[WC] tetragonal NbZrN2 (I4_1/amd): density of states at the Fermi level = 0.426 states/eV per atom, energy relative to the P3m1 structure = -455.6 meV/atom
[r²SCAN] orthorhombic MnPbCl6 (Pmma), cell parameters taken from PbTiCl6: magnetic moment = 0.49 μB per atom
[PBE+D3] orthorhombic Zn6Cd2SeS5Te2 (Cmm2), +1% biaxial strain parallel to (001): calculated band gap = 1.06 eV
[r²SCAN] triclinic Na7KB4O10 (P1) (remark: doubtful): hole mass (harmonic mean over directions) = 5.783 m_e